compound, space group, case, functional, result
MnCo2B2, Cmmm, (041) surface, DFT (r2SCAN), surface energy 1.88 J/m2
manganese silicon nitride (MnSiN₂), No. 122, -, hybrid DFT (HSE06), theoretical smallest direct gap 3.82 eV
GeSb2O7, P21/c, -, r²SCAN+rVV10, cell volume per atom 10.7 Å3/atom
ScPtAl, I4mm, -, DFT (r2SCAN), cell volume per atom 17.3 Å3/atom
Zn₂NiO₃, No. 164, -, r²SCAN+U, cell volume per atom 9.5 Å3/atom
K₂NaLiNb₄O₈, No. 164, -, r²SCAN+rVV10, mass density 5.59 g/cm³; signed distance to the hull of all other phases (positive above) 7 meV atom⁻¹; cohesive energy 5.87 eV atom⁻¹
Ni₄PtCu, No. 38, -, DFT (r2SCAN), theoretical band gap 0.00 eV
Mn₆Fe₁₇O₃₂, No. 2, -, r²SCAN+U, ΔE_f -1.74 eV atom⁻¹
La₂ScNiPt₂C₄, No. 25, -, DFT (r2SCAN), mass density 8.51 g/cm³; signed distance to the hull of all other phases (positive above) 85 meV atom⁻¹; cohesive energy 6.42 eV atom⁻¹; N(E_F) 0.43 per eV per atom
Li₃LaAs₂, No. 164, (0001)-oriented surface, DFT (r2SCAN), ionization potential 3.33 eV
Mn₅GaN₂, No. 63, -, DFT (r2SCAN), E_AFM − E_FM at the same geometry -147.0 meV per magnetic atom; Δ(E_↑↓ − E_↑↑) per 1% increase in cell volume -6.97 meV per magnetic atom; local moment size ratio m_FM/m_AFM 0.94
TaCrC, No. 59, -, DFT (r2SCAN), magnetic moment per atom 0.00 μ_B/atom